Simulation summary

Compound  Space group  Method  Result
PtNi3Si4  P2_1/m  r2SCAN  shortest interatomic distance d_min 2.221 Å
ScTiCo4Ga6  Amm2  r2SCAN  G_Hill 41.64 GPa; polycrystalline Young's modulus (Hill) 112.9 GPa; mixing enthalpy with respect to Cmcm ScCo2Ga3 and Cmcm TiCo2Ga3 10.45 meV per atom; ν (Hill average) 0.355; longitudinal wave speed c_L in a polycrystal 5.043 km s⁻¹; isotropic aggregate V_S 2.388 km s⁻¹